First-principles data

Calculations on Sc4RuCd5 (P4/m, tetragonal) with r²SCAN yield a computed band gap of 0.00 eV. Calculations on NiSeS (Pmn21, orthorhombic) with r²SCAN yield a largest atomic moment of 1.22 μB, a magnetisation of 0.00 T and a lead of parallel spins over the best other order of -136 meV per magnetic atom. Calculations on Pd2CuZn (P4/mmm, tetragonal) with r²SCAN yield a magnetic moment of 0.00 μB/atom. Calculations on Cd3Si6P8 (P4332, cubic) (share: 18) with PBE0 with 18% exact exchange yield a band gap by PBE0 with 18% exact exchange of 2.52 eV.